DFT results

r²SCAN+D3(BJ) run on spinel magnesium orthogermanate, external pressure of 2.5 GPa finished: CBM effective mass = 0.36 m_0
r²SCAN run on SnCd5Se3TeS2 in Cm, applied [010]–[100] shear of +4.5% finished: average nearest-neighbour interatomic distance = 2.759 Å, distance from tin to the closest atom in its first coordination shell = 2.807 Å, maximum first-shell Sn–neighbour separation r_max = 3.019 Å
GGA-PBEsol run on MnFe4Pt3Pd4 in Pmmm (remark: not the ground state; doubtful: it relaxed to a cell whose proportions differ from the given one's by over 8%) finished: lowest optical phonon frequency at Γ (imaginary shown as negative) = 65.21 1/cm
GGA-PBEsol run on Sc6CrIr5 in Immm finished: formation energy from the elements = -0.8 eV atom⁻¹